Computed values

Crystal; Space group; Functional; Result
Mg4Pt7Si6; Im-3m; DFT (r2SCAN); "average Bader charge of Mg 1.67 e; average Bader charge of Pt -1.53 e; average Bader charge of Si 0.67 e"
Ti6IrSn; Amm2; DFT (r2SCAN); "average Bader charge of Ti 0.77 e; average Bader charge of Ir -2.88 e; average Bader charge of Sn -1.71 e"
GaAlSe2; I4/mcm; DFT (r2SCAN); "average Bader charge of Ga 0.57 e; average Bader charge of Al 2.22 e; average Bader charge of Se -1.40 e"
Fe3Ge; Pmmn; DFT (r2SCAN); "average Bader charge of Fe 0.15 e; average Bader charge of Ge -0.46 e"
Cs6BrCl5; C2/m; r2SCAN+rVV10; "average Bader charge of Cs 0.85 e; average Bader charge of Br -0.83 e; average Bader charge of Cl -0.85 e"
Gd3Co2Ge4; C2/m; DFT (r2SCAN); "average Bader charge of Gd 1.47 e; average Bader charge of Co -0.34 e; average Bader charge of Ge -0.93 e"
HgInF; P4/nmm; DFT (r2SCAN); "average Bader charge of Hg -0.13 e; average Bader charge of In 0.96 e; average Bader charge of F -0.83 e"
Ta2Pt9Al; P4/mmm; DFT (r2SCAN); "average Bader charge of Ta 1.85 e; average Bader charge of Pt -0.64 e; average Bader charge of Al 2.03 e"
EuNpN3; Imma; DFT (r2SCAN); "average Bader charge of Eu 1.78 e; average Bader charge of Np 2.35 e; average Bader charge of N -1.38 e"
InGa2As3; Cc; r2SCAN+rVV10; "average Bader charge of In 0.82 e; average Bader charge of Ga 0.77 e; average Bader charge of As -0.79 e"
antiperovskite SrPt3P; -; DFT (r2SCAN); "average Bader charge of Sr 1.44 e; average Bader charge of Pt -0.48 e; average Bader charge of P 0.01 e"
CaHf2Pd9; P4/mmm; DFT (r2SCAN); "average Bader charge of Ca 1.32 e; average Bader charge of Hf 1.85 e; average Bader charge of Pd -0.56 e"